gaseous AlMe2(hfac), name: (hexafluoroacetylacetonato)dimethylaluminium
functional: G0W0@ωB97X-D3(BJ)//ωB97X-D3(BJ)
remark: not checked against measurements
IE of occupied level 8, numbered from the top with degenerate levels merged: 14.9 eV
IE of occupied level 9, numbered from the top with degenerate levels merged: 15.6 eV
IE of occupied level 10, numbered from the top with degenerate levels merged: 15.8 eV
IE of occupied level 11, numbered from the top with degenerate levels merged: 16.5 eV
IE of occupied level 12, numbered from the top with degenerate levels merged: 16.7 eV
IE of occupied level 13, numbered from the top with degenerate levels merged: 17.4 eV

the gas-phase ligand exchange BHCl2 + AlH3 → BH2Cl + AlH2Cl
functional: CCSD(T)//ωB97X-D3(BJ)
remark: not checked against measurements
reaction enthalpy ΔH_r (298 K): -76.4 kJ/mol

clean (-111) facet of m-ZrO2, reaction Zr* + 2 GaCl3(g) → [2 Ga in Zr's place, with 2 Cl adsorbed]* + ZrCl4(g) at a top Zr atom (originally bonded to 6 O), A = 1.33 nm² per surface cell
functional: HSE06-D3(BJ)//r2SCAN+rVV10
remark: not checked against measurements
reaction energy of the conversion: -0.85 eV

loss of one H atom from adsorbed CH3CH2I to the Rh(111) surface, leaving CH2CH2I* and H*, at an iodine precoverage of 5.0 atoms per nm², lateral cell area: 1.01 nm²
functional: harmonic transition-state theory on rev-vdW-DF2
remark: this method missed its lab check on clean surfaces' barriers
log10(k_f/s⁻¹) at 200 °C: 1.9
log10(k_f/s⁻¹) at 300 °C: 3.7
log10(k_f/s⁻¹) at 400 °C: 5.0
log10 of the reactive sticking probability at 300 °C, assuming no blocking by the layer: -8.5

non-crystalline In–Ga–Zn oxide with [In]:[Ga]:[Zn] = 3:1:2, O atom (bonded to 3 In and 1 Zn; 3.70 Å from the defect) at an O vacancy (charge +2; the missing O was bonded to 2 In, 1 Ga and 1 Zn; nearest metals In at 2.0 Å, Ga at 2.1 Å, In at 2.6 Å, Zn at 2.8 Å and Zn at 3.2 Å)
functional: HSE06 on r2SCAN geometries
remark: such values missed their lab check; a learned potential made the glass; includes a lasting rearrangement of the glass
electric quadrupole coupling constant C_Q of the O-17 nucleus: 1.95 MHz

beta-gallium oxide [C2/m], (F_O–Ca_Ga) defect complex, charge 0, on the O site with 3 Ga at 1.84 to 1.94 Å and the Ga site with 6 O at 1.94 to 2.07 Å, atom: O with 2 Ga at 1.79 to 1.80 Å and 1 Ca at 2.15 Å, 2.1 Å from the defect
functional: DFT-r2SCAN
O Bader charge q (ground state): -1.33 e
defect-induced change in the Bader charge on oxygen: -0.03 e

Si2H6 adsorbed on the mixed nickel/silicon-terminated (111) face of NiSi already covered with 2.6 PF3 species per square nanometer, lateral cell area: 1.16 nm²
functional: r2SCAN+rVV10//rev-vdW-DF2
remark: the same calculation in rev-vdW-DF2 missed its lab check on clean surfaces; an adsorbed state may be short-lived; it binds differently on the clean surface
ΔE_ads relative to the clean surface (positive = weaker adsorption): 0.18 eV

the gas-phase protolysis BBr3 + CH3C(O)OH → BBr2OC(CH3)(O) + HBr
functional: transition-state theory with Eckart tunneling on PW6B95-D3(BJ)//ωB97X-D3(BJ)
remark: the same calculation in ωB97M-V missed its lab check on rates; overstated, as the saddle lies below the reactants
log10(k_∞/cm³ molecule⁻¹ s⁻¹) at 100 °C: -12.3
log10(k_∞/cm³ molecule⁻¹ s⁻¹) at 200 °C: -12.9
log10(k_∞/cm³ molecule⁻¹ s⁻¹) at 300 °C: -13.2
log10(k_∞/cm³ molecule⁻¹ s⁻¹) at 400 °C: -13.4

4H-SiC [P63mc], Mg on Si's site next to interstitial F, on the hexagonal site of Si, net spin 0 μB at charge -1 and 1 μB at charge -2, in a metastable form at charge -1
functional: HISS
remark: a lower electronic state was found; one charge is never the lowest (negative U); one vibration describes it poorly; such barriers missed their lab check, and real ones can be far lower
height of the crossing point above the initial-state minimum in the configuration coordinate diagram, electron capture at q = -1: 2.32 eV

wurtzite aluminum nitride, (Mg_Al–Hf_Al) defect complex, ground-state configuration in each charge state
functional: HSEsol
remark: not checked against measurements
minimum eigenvalue of the elastic dipole tensor P(q = -1), electron chemical potential at the VBM (positive for a defect that expands the host): 8.4 eV
intermediate principal value of the elastic dipole tensor (positive = expansive) for charge state -1, Fermi level at the VBM: 24.2 eV
elastic dipole tensor, max. principal value (q = -1, E_F at VBM, > 0 for expansion): 24.5 eV

Ta [P42/mnm], neutral Ta vacancy, the lowest of the inequivalent Ta sites
functional: r2SCAN+rVV10 on rescaled r2SCAN geometries
remark: not checked against measurements
E_f: 3.30 eV
experiment: Ta (bcc, Im-3m): vacancy formation energy 3.1 eV (quenched resistivity)

aqueous-phase oxidation by the ClO⁻ anion of the Si-Si bond in SiH(OH)-Si on a silicon (100) surface modeled by an edge of a ten-atom silicon cage with H termination, stepwise oxidative pathway, 1 M etchant, 3 added explicit waters
functional: ωB97M-V/SMD//B3LYP-D4
remark: this method missed its lab check; only the oxidant's O transfer was searched, and its Cl transfer may be much faster
largest free energy barrier at 25 °C measured from the reactants or any preceding minimum: 37.3 kJ/mol
per-bond log10 TST rate (rate in s⁻¹) for 1 M etchant at T = 25 °C: 6.3
Eyring log(k_2/M⁻¹ s⁻¹) per bond at 25 °C and infinite dilution: 6.3

the second transition state in the aqueous cleavage of the B-N bond of B(NH2)2-NHB(NH2)2 (a cluster model of boron nitride) by water (helped by H3PO4), 3 further explicit waters, etchant at 1 mol/L, associative path; at this point: H transfer
functional: ωB97M-V/SMD//B3LYP-D4
Wiberg bond order between the central B and the leaving N: 0.84
IAO charge on the central B atom: 0.77 e
partial charge on the leaving nitrogen from intrinsic atomic orbital analysis: -0.82 e

zinc-blende InP [F-43m], P on In's site next to P on In's site, charge -2, atom: P with 3 P at 2.16 to 2.23 Å, part of the defect
functional: r2SCAN ΔSCF
remark: such values missed their lab check, which had only other elements; one k-point can split like atoms by about 0.3 eV
P 2p binding energy shift with respect to the pristine bulk: 0.93 eV
initial-state term of ΔE_B(P 2p) (defective minus perfect crystal): 0.67 eV
screening contribution to the P 2p binding-energy shift with respect to the pristine crystal: 0.26 eV

amorphous InZnO_x (In/Zn = 5/1), O atom (bonded to 2 In and 2 Zn; 2.68 Å from the defect) at an O vacancy holding two H (charge +2; as one H on metal and a hydroxyl; the missing O was bonded to 3 In; nearest metals In at 2.0 Å, In at 2.1 Å, In at 2.3 Å, Zn at 3.4 Å and In at 3.6 Å)
functional: LAK on r2SCAN geometries
remark: such values missed their lab check; a learned potential made the glass; the sign means little, as η is near 1
electric quadrupole coupling constant C_Q of the O-17 nucleus: 1.04 MHz

HCOOH adsorbed on Ge(100)-(2×1), with one Cl on each dimer atom, coverage 0.78 per nm², intact
functional: rev-vdW-DF2//r2SCAN+rVV10
remark: not checked against measurements
adsorption energy, defined as E(adsorbate/surface) − E(surface) − E(free adsorbate): -0.44 eV